Computed values

melt-quenched amorphous 45.6SnO2·43.3ZnO·11.1Ga2O3
functional: r2SCAN+rVV10
remark: a learned potential made the glass; this method failed its lab check; its conductivities tend to be low
κAF(600 K): 0.920 W/mK

amorphous In52Sn36Ge12 oxide
functional: r2SCAN+rVV10
remark: a learned potential made the glass
specific heat capacity in the harmonic approximation at 500 K: 0.441 kJ/(kg K)
specific heat capacity in the harmonic approximation at 600 K: 0.455 kJ/(kg K)

melt-quenched amorphous Sc40O60, Yb_Sc, site-averaged
functional: HSE06
remark: this method failed its lab check; a learned potential made the glass
acceptor level (0/1-) above Ev: 4.60 eV
acceptor level (0/1-) below Ec: 0.88 eV

melt-quenched amorphous Ge17As48Te5S30
functional: r2SCAN with HSE06's shift
remark: a learned potential made the glass
n at 1550 nm: 3.149

melt-quenched amorphous (SnO2)0.541(ZnO)0.354(In2O3)0.105
functional: r2SCAN
remark: a learned potential made the glass
dielectric constant κ (static): 14.408

melt-quenched amorphous (In2O3)0.78(Ga2O3)0.22
functional: r2SCAN+rVV10
remark: a learned potential made the glass
high-frequency dielectric constant ε∞: 4.35
static dielectric constant κ: 16.3

melt-quenched amorphous 88.3ZrO2·11.7Nb2O5
functional: r2SCAN
remark: a learned potential made the glass
dielectric constant κ (static): 24.056

melt-quenched amorphous SiO0.068N1.288
functional: r2SCAN+rVV10
remark: a learned potential made the glass
average Born dynamical charge of nitrogen: -2.46 e
average Born dynamical charge of oxygen: -2.09 e
average Born dynamical charge of silicon: 3.31 e